Simulation summary

Sc$_{2}$VInN (space group P4/mmm); r2SCAN meta-GGA; calculated band gap E$_{g}$ 0.00 eV
BaSrLaBiO$_{6}$ (space group Pc); HSE06 hybrid DFT; calculated band gap E$_{g}$ 3.72 eV